crystal	symmetry	theory	remark	total energy with respect to the Pm-ordered phase [meV atom⁻¹]
Al3GaN4	Cc	WC	doubtful: it includes the strain energy of another functional's geometry	-0.456
MoSeTe	Amm2	PBE	doubtful: it includes the strain energy of another functional's geometry	10.27